First-principles data

CdF$_{2}$(111) facet, top Cd atom (originally bonded to 7 F) carrying 1 H (the surface has 1 F fewer), 1.50 nm^2 surface supercell / r2SCAN+rVV10 (remark: a state may be metastable) / net Bader charge on the Cd atom: 1.39 e / outward shift of the Cd atom: 0.05 Å / shortest surface bond of the Cd atom: 2.35 Å / number of bonds still linking the Cd atom to the surface: 6